Computed values

Ni7Ge4 [P-6m2]
functional: r2SCAN
reflectance at 450 nm: 41 %
reflectance at 550 nm: 46 %
reflectance at 633 nm: 50 %
reflectance at 650 nm: 52 %

Sc₄AlN₂S [P6̄m2]
functional: r2SCAN
reflectance at 450 nm: 38 %
reflectance at 550 nm: 41 %
reflectance at 633 nm: 39 %
reflectance at 650 nm: 39 %

Sc₂ZrInO [P4/mmm]
functional: r2SCAN
reflectance at 450 nm: 54 %
reflectance at 550 nm: 51 %
reflectance at 633 nm: 56 %
reflectance at 650 nm: 56 %

VRu₅Ga₄ [P4/mmm]
functional: r2SCAN
reflectance at 450 nm: 53 %
reflectance at 550 nm: 50 %
reflectance at 633 nm: 49 %
reflectance at 650 nm: 50 %

SrCu₂Ga₃ [Cmcm]
functional: r2SCAN
reflectance at 450 nm: 60 %
reflectance at 550 nm: 60 %
reflectance at 633 nm: 59 %
reflectance at 650 nm: 59 %

Rh2ZnSn2 [P4/mbm]
functional: r2SCAN
reflectance at 450 nm: 39 %
reflectance at 550 nm: 51 %
reflectance at 633 nm: 54 %
reflectance at 650 nm: 55 %

SrMg₈Al₄ [I4/mmm]
functional: r2SCAN
reflectance at 450 nm: 79 %
reflectance at 550 nm: 78 %
reflectance at 633 nm: 78 %
reflectance at 650 nm: 78 %

TiCrP [P6̄2m]
functional: r2SCAN
reflectance at 450 nm: 60 %
reflectance at 550 nm: 56 %
reflectance at 633 nm: 59 %
reflectance at 650 nm: 59 %

GdZnGa [P6₃/mmc]
functional: r2SCAN
reflectance at 450 nm: 44 %
reflectance at 550 nm: 46 %
reflectance at 633 nm: 52 %
reflectance at 650 nm: 53 %

MgPd₃As [C2/m]
functional: r2SCAN
reflectance at 450 nm: 55 %
reflectance at 550 nm: 58 %
reflectance at 633 nm: 62 %
reflectance at 650 nm: 62 %

Y₂AgAu₄Ga₃ [P4̄m2]
functional: r2SCAN
reflectance at 450 nm: 41 %
reflectance at 550 nm: 55 %
reflectance at 633 nm: 69 %
reflectance at 650 nm: 69 %

BaMg₂Pd₃ [P6/mmm]
functional: r2SCAN
reflectance at 450 nm: 54 %
reflectance at 550 nm: 55 %
reflectance at 633 nm: 62 %
reflectance at 650 nm: 64 %